amorphous 1:2:1 indium-gallium-zinc oxide, O atom (bonded to 2 In, 1 Ga and 1 Zn; to 2 In and 1 Ga without the defect; 3.14 Å from the defect) at interstitial H (charge -1; as H on metal; nearest metals Zn at 1.6 Å, Ga at 1.8 Å, In at 3.1 Å, Ga at 3.2 Å and Ga at 3.2 Å); LAK on r2SCAN geometries (remark: such values missed their lab check; a learned potential made the glass; usually not the lowest form at this charge; the sign means little, as η is near 1); C_Q(¹⁷O): -3.21 MHz
beta-silicon nitride, C_Si, charge -1, spin 1/2, about C1 symmetry, nucleus: Si with 4 N at 1.73 to 1.75 Å, 2.71 Å from the atom with the most spin; r2SCAN on HSE06 geometries (remark: this charge is never the stable one); net spin within the atom's Voronoi cell: 0.017 electrons
Ru(CH3NC(CH3)NCH2) on the Ru(0001) surface; rev-vdW-DF2; net QTAIM charge on the adsorbate: -0.37 e; ΔΦ upon adsorption (1 adsorbate per 1.02 nm²): -1.59 eV; ω_max of the adsorbate (harmonic): 3063 cm-1
one F atom replacing one O atom in amorphous In-Ga-Zn oxide (In:Ga:Zn atomic ratio 2:1:3), site average; DFT-r2SCAN (remark: a learned potential made the glass; not checked against measurements); energy of reaction of ½F2 with the oxygen vacancy of charge 0 to give a filled site of charge +1 (Fermi level at the bottom of the conduction band, negative if energetically favourable): -4.81 eV
aqueous cleavage of the Ge-Ge bond of GeH2(GeH3)-GeH3 (a cluster model of germanium) by two HF, 1 M pre-complexed etchant, +3 explicit H2O, direct reaction, no adduct formed; ωB97M-V/SMD//B3LYP-D4 (remark: this method missed its lab check); ΔE_elec of the reactant complex vs. separated reactants: -25.4 kJ/mol; electronic energy of the transition state relative to the separated reactants (Ge-F forms, Ge-Ge breaks and 5 H transfers): 118.5 kJ/mol; ΔE_elec of the product complex vs. separated reactants: -14.2 kJ/mol
wurtzite GaN with Yb on 16.7% of the cation sites, stress-free, one quasi-random Ga40Yb8N48 cell; r2SCAN+rVV10 (remark: not checked against measurements); piezoelectrically stiffened longitudinal sound velocity along the c axis: 6.67 km/s
zinc-blende Si0.5Ge0.5 [F-43m, cubic], V_Ge–F_i center, an ordered alloy, charge -1, spin 1, about Cs symmetry, nucleus: Si with 1 F at 1.63 Å and 3 Si at 2.34 Å, part of the defect, 4.12 Å from the atom with the most spin; r2SCAN on HSE06 geometries (remark: the isotropic part lacks core polarization); ²⁹Si a_iso: -0.83 MHz; anisotropic ²⁹Si hyperfine constant b (A∥ = a + 2b): 0.24 MHz
amorphous indium gallium zinc oxide (In:Ga:Zn = 1:3:6 in atomic ratio) with interstitial oxygen, at a site where it rests at charge 0 as a peroxide ion, with O bonded to Zn at 1.97 Å, In at 2.19 Å, and O bonded to Ga at 1.86 Å, Zn at 2.13 Å, Zn at 2.23 Å; DD-PBE0 (remark: a learned potential made the glass; not checked against measurements, and a related check on crystals missed; one site in one model); charge-state transition level (0/2-) under the CBM: 1.71 eV; charge-state transition level (0/2-) referenced to the VBM: 1.99 eV
rearranged form of amorphous SiO2 with F, one impact of a neutral 15 eV Ar atom, normal incidence, impact parameters 0.56 Å to F (1.4 Å deep) and 0.92 Å to Si (2.3 Å deep), slab at 0 K, depth measured from the topmost host atom, positive inward; r2SCAN molecular dynamics (remark: the total energy wasn't well conserved; one trajectory, not a mean; a learned potential made the glass); E_kin,proj(t = 72.4 fs): 1.23 eV; E_kin,proj(t = 98.1 fs): 1.22 eV; E_kin,proj(t = 218.1 fs): 0.46 eV; E_kin,proj(t = 344.1 fs): 0.43 eV; E_kin,proj(t = 470.1 fs): 0.38 eV; E_kin,proj(t = 596.1 fs): 0.40 eV
4H-silicon carbide, Ni_i, total spin moment of 2 μB in the +2 charge state and 1 μB in the +1 charge state, with a metastable structure in the +1 charge state; DFT-r2SCAN (remark: this method missed its lab check); charge-state transition level (2+/+) referenced to the VBM: 0.24 eV; charge-state transition level (2+/+) under the CBM: 2.37 eV
wurtzite AlN with Dy on 4.17% of the cation sites, stress-free, one quasi-random Al46Dy2N48 cell; r2SCAN+rVV10; mass per unit volume: 3.641 g/cm^3; effective IR-active phonon frequency for E ⊥ c: 658 cm-1; effective polar phonon frequency along c: 599 cm-1
Si(OH)3-NHSiH3 + H3O⁺ acid hydrolysis reaction in water (Si–N cleavage, silicon nitride cluster model), 3 additional explicit water molecules, 1 M etchant, associative pathway, not the lowest path found; DLPNO-CCSD(T)/CBS//B3LYP-D4 plus ωB97M-V/SMD solvation (remark: this method missed its lab check; ωB97M-V's Si-N barriers are far below those from measured etch rates); ΔG‡ at 25 °C (maximum rise in G from the reactants or any prior minimum): 50.7 kJ/mol
EtNH2 adsorbed on Si(100)-(2×1), with one H on each dimer atom, molecular adsorption, coverage 0.85 nm⁻²; HSE06-D3//r2SCAN+rVV10 (remark: not checked against measurements); ΔE_ads (negative means binding): -0.35 eV
gas-phase reaction GaH2(OEt) → GaH(OEt) + H; a collision-limit estimate on PBE0-D3(BJ) (remark: not checked against measurements); upper-limit estimate of log10(k∞ / s⁻¹) at T = 200 °C: -18.3; upper-limit estimate of log10(k∞ / s⁻¹) at T = 300 °C: -12.1; upper-limit estimate of log10(k∞ / s⁻¹) at T = 400 °C: -7.8
In-substituted wurtzite Al0.67Sc0.33N (12.5% cation-site substitution), fully relaxed Al26Sc16In6N48 supercell, one special quasi-random structure; r2SCAN+rVV10; piezoelectrically stiffened longitudinal sound velocity along the c axis: 8.00 km/s
gas-phase dissociative electron attachment e⁻ + Si(OEt)4 → Si(OEt)3⁻ + OEt; PBE0-D3(BJ)//ωB97X-D3(BJ) (remark: not checked against measurements; a structure keeps a stray imaginary mode); thermochemical threshold Eth(0 K): 3.67 eV
TiN(111) terminated by a full O overlayer where the next N plane would sit, with one H per three O, reaction Ru(tmm)(CO)3 → Ru(tmm)(CO)2* + CO (Ru(tmm)(CO)3 = tricarbonyl(trimethylenemethane)ruthenium) at a full inhibitor layer of trimethoxy(propyl)silane (bound by Si(nPr)(OMe)3 + H* → SiC5H13O2* + CH4O; 1.8 per nm²), at a gas pressure of 10 Pa, in a 1.62 nm² simulation cell; transition-state theory on r2SCAN+rVV10 (remark: not checked against measurements; from a constrained structure, not a true saddle; with estimated vibrations); log10 of the attempt frequency for reaction from the adsorbed state in s⁻¹ at 250 °C: 13.3; log10 of the rate constant from the adsorbed state in s⁻¹ at 250 °C: -7.3
gaseous Ge(hmds)2, hmds: bis(trimethylsilyl)amido; PBE0-D3(BJ); electric dipole moment: 0.25 D; HOMO level: -6.14 eV; calculated HOMO–LUMO gap: 4.64 eV; E_ZPE: 1204.0 kJ/mol; standard molar entropy at 298 K: 834 J/(mol K); harmonic vibrational frequency of the most intense IR band: 865 cm-1
polar Pca2₁ ZrO2 containing Ga on 6.25% of cation sites together with compensating O-site vacancies on 1.56% of O sites, (001) film, equibiaxial strain -2%, one SQS realization, cell contents Zr30Ga2O63; HSE06 on r2SCAN+rVV10 geometries (remark: not checked against measurements); calculated bandgap (counting any defect levels): 5.25 eV
perovskite modification of BaTiO3, (001) film clamped to the lattice of SrVO3, space group P4mm, pseudocubic axes a ≤ b, single domain at 0 K and fixed strain; r2SCAN+rVV10 with PBEsol's Born charges and ε∞ (remark: this method missed its lab check; the cell is polar, so this may be a frozen ferroelectric's response); secant permittivity along the film normal between ±1 MV/cm: 16.5; polarisation response to a 1 MV/cm field normal to the film, in the less polarisable sense: 1.37 μC/cm²; energy density ∫E dP on charging to 1 MV/cm in the stiffer of the two out-of-plane directions: 0.68 J/cm³
cubic MgO (magnesium oxide) [Fm-3m, cubic], P_O, charge +2, spin 1/2, about C2 symmetry, nucleus: O with 1 P at 1.74 Å and 4 Mg at 2.07 to 2.26 Å, 1.74 Å from the atom with the most spin; r2SCAN on HSE06 geometries (remark: this charge is never the stable one); e²qQ/h for ¹⁷O: -8.88 MHz; net spin within the atom's Voronoi cell: 0.043 electrons
the gas-phase dissociative electron attachment e⁻ + Ga(vinyl)2 → Ga(vinyl) + C2H3⁻; CCSD(T)//ωB97X-D3(BJ) (remark: not checked against measurements); thermochemical threshold Eth(0 K): 1.06 eV
amorphous HfO2 with 6.7 OH per nm², reaction O-H* + HfCp(NMe2)3 → O-Hf(C5H5)(NMe2)2* + HNMe2 (HfCp(NMe2)3 = (cyclopentadienyl)tris(dimethylamido)hafnium) at a full inhibitor layer of hexanethiol (bound by HexSH + OH* → C6H13S* + H2O; 4.2 per nm²), 1.19 nm² cell, gas at 10 Pa; transition-state theory on HSE06-D3(BJ)//r2SCAN+rVV10 (remark: not checked against measurements; from a constrained structure, not a true saddle; one patch of a glass that a learned potential made; with estimated vibrations); log10 of the rate constant from the adsorbed state in s⁻¹ at 250 °C: -39.9
(Be, Si)-codoped w-GaN with Be on 16.7% and Si on 16.7% of cation sites, fully relaxed Ga32Be8Si8N48 supercell, one special quasi-random structure; r2SCAN+rVV10; volume per cation: 20.65 Å³; axial ratio: 1.625; average internal parameter u: 0.3766